Computed values

With r2SCAN+rVV10, we obtain for the band of the umbrella of SiH3 bonded to Si (2 modes per cell) at the reacting site after the step Si2H6(g) → SiH3* + SiH3* (at the two atoms of one dimer (bare Si and bare Si)) on (2×1)-reconstructed Si₀.₇₅Ge₀.₂₅(001) surface terminated with hydrogen except at the reaction site (supercell cross-section 2.4 nm²) (remark: the product may have lower forms) a minimum harmonic wavenumber among the band's modes of 850 cm⁻¹, a harmonic wave number of the uppermost mode in the band of 866 cm⁻¹, a harmonic wavenumber for polarization perpendicular to the surface of 866 cm⁻¹ and a band position (harmonic, electric vector parallel to the surface) of 850 cm⁻¹. Calculations on the reaction Al(CH3)2Cl* → Al(CH3)Cl* + CH3* on Al/Rh-terminated RhAl(110) precovered with 5.9 Cl per nm² (1.01 nm² cell) with RPBE//rev-vdW-DF2 (remark: the barrier may be too high, as the path starts above the reactants' lowest state; the layer rearranges into a higher form than its reference, and a lower one may exist) yield an ETS relative to the gas-phase reactant of 1.00 eV and a transition-state energy relative to that on the clean surface, both referenced to the gas phase of 1.54 eV. Calculations on SiH3CH3 adsorbed on Si-terminated hexagonal MoSi2(10-11) with detailed balance with unit sticking on rev-vdW-DF2 (remark: this method missed its lab check on binding energies) yield a log10 of the thermal desorption rate constant k_des in s⁻¹ at 200 °C of 11.7, a log10 of the thermal desorption rate constant k_des in s⁻¹ at 300 °C of 12.1 and a log10 of the thermal desorption rate constant k_des in s⁻¹ at 400 °C of 12.4. With PBEsol, we obtain for a cluster of 5 In atoms on the bare RuO₂(110) surface (most stable of the structures adsorbed flat) (remark: the slab's magnetism may be an artefact) a shortest intracluster In–In distance of 2.91 angstrom, a shortest bond length to surface O of 2.12 angstrom, a Bader net charge on the supported cluster (positive = electron-deficient) of 3.07 e, a sum of the Hirshfeld spin moments of the cluster atoms of 0.0 Bohr magnetons and an E_adh, frozen free-cluster reference (positive = bound) of 8.82 eV.